Computed values

compound & space group & case & functional & result \\
\hline
ordered BiScSe$_{1.5}$Te$_{0.5}$S & - & two-dimensional structure & PBE & mean nearest-neighbour distance 2.724 Å; thickness d from the bottommost to the topmost atom 7.073 Å; lattice parameter along the a axis 3.992 Å; lattice parameter b 7.006 Å; mean bond length between the Sc site and its 6 nearest neighbours 2.761 Å \\
NbVO$_{5}$ & Cm & +3% biaxial strain in the (001) plane, other dimensions held & PBEsol & mean nearest-neighbour distance 1.782 Å \\
YCo$_{4}$Ni & P$\bar{6}$m2 & +4.5% shear strain between [11-20] and [0001] & PBE & mean nearest-neighbour distance 2.464 Å; minimum distance from Y to its nearest neighbors 2.825 Å; longest Y–neighbour distance in the first coordination sphere 3.219 Å \\
PtNiSi$_{2}$ & Pmc2$_{1}$ & -4.5% uniaxial strain along [001], other dimensions held & PBE & mean nearest-neighbour distance 2.314 Å; minimum distance from Ni to its nearest neighbors 2.294 Å; longest Ni–neighbour distance in the first coordination sphere 2.811 Å \\
LaGe2SbTe5 & P3m1 & on the lattice of YGe2SbTe5 & rev-vdW-DF2 & mean nearest-neighbour distance 2.993 Å; mean bond length between the La site and its 6 nearest neighbours 3.175 Å \\
BiGeSbTe4 & I-4m2 & on the lattice of InGeSbTe4 & PBEsol & mean nearest-neighbour distance 2.927 Å; mean bond length between the Bi site and its 6 nearest neighbours 3.012 Å \\
Pt$_{2}$LiIn & P4/mmm & on the lattice of Pt2CuIn & PBEsol & mean nearest-neighbour distance 2.754 Å; mean bond length between the Li site and its 12 nearest neighbours 2.781 Å \\
HgZn3S2Se2 & Cm & +1.5% uniaxial strain along [100], other dimensions held & r2SCAN & mean nearest-neighbour distance 2.411 Å; minimum distance from Hg to its nearest neighbors 2.530 Å; longest Hg–neighbour distance in the first coordination sphere 2.636 Å \\
orthorhombic magnesium silicon nitride & Pna2$_{1}$ & +2.4% uniaxial strain along [010], other dimensions held & PBEsol & mean nearest-neighbour distance 1.839 Å; minimum distance from N to its nearest neighbors 1.748 Å; longest N–neighbour distance in the first coordination sphere 1.773 Å \\
ordered Ge$_{1.5}$Si$_{1.5}$N$_{4}$ & P$\bar{6}$ & -3% uniaxial strain along [11-20], other dimensions held & PBEsol & mean nearest-neighbour distance 1.750 Å; minimum distance from N to its nearest neighbors 1.715 Å; longest N–neighbour distance in the first coordination sphere 1.841 Å \\
BiSbTe$_{3}$ & - & two-dimensional structure & PBE & mean nearest-neighbour distance 3.081 Å; thickness d from the bottommost to the topmost atom 7.493 Å; lattice parameter along the a axis 4.372 Å; average distance from the Te site to the atoms in its nearest-neighbour shell 3.146 Å \\
CdZnSeTe & P3m1 & +1% biaxial strain in the (0001) plane, other dimensions held & PBEsol & mean nearest-neighbour distance 2.605 Å; minimum distance from Te to its nearest neighbors 2.638 Å; longest Te–neighbour distance in the first coordination sphere 2.758 Å \\
ZrTe2 & P-3m1 & +1.5% biaxial strain in the (0001) plane, other dimensions held & PBE+D3(BJ) & mean nearest-neighbour distance 2.899 Å; minimum distance from Zr to its nearest neighbors 2.899 Å; longest Zr–neighbour distance in the first coordination sphere 2.899 Å \\
TiTa$_{2}$Nb$_{2}$Ru$_{5}$ & P4/mmm & +3% biaxial strain in the (001) plane, other dimensions held & r2SCAN & mean nearest-neighbour distance 2.735 Å; minimum distance from Ru to its nearest neighbors 2.695 Å; longest Ru–neighbour distance in the first coordination sphere 3.160 Å \\
ordered Hg$_{0.5}$Zn$_{0.5}$O & P3m1 & on the lattice of CdZnO2 & PBE & mean nearest-neighbour distance 2.038 Å; mean bond length between the Hg site and its 4 nearest neighbours 2.233 Å \\
Zr2Ti2VN5 & R3m & +3% shear strain between [11-20] and [0001] & PBEsol & mean nearest-neighbour distance 2.120 Å; minimum distance from Ti to its nearest neighbors 2.085 Å; longest Ti–neighbour distance in the first coordination sphere 2.175 Å \\